{"formula": "SnS2", "case": "sheet, two layers, turned 180°, S over Sn", "xc": "LDA", "computed lowest direct band-gap energy E_dir [eV]": 1.555}
{"formula": "WSeTe", "case": "2D sheet, 2L, θ = 180°, Te-over-hollow registry", "xc": "vdW-DF-C09", "computed lowest direct band-gap energy E_dir [eV]": 0.784}